First-principles data

Task: estimate the GGA-PBEsol result for C4 Nb1 Ta2 Ti1 (C2/m, monoclinic).
Answer: V/N 10.7 Å3/atom

Task: estimate the revPBE result for RbOH (Cmcm) (-1% biaxial strain in the (001) plane) (remark: doubtful: it relaxed to a cell whose proportions differ from the given one's by over 8%).
Answer: V/N 20.7 Å3/atom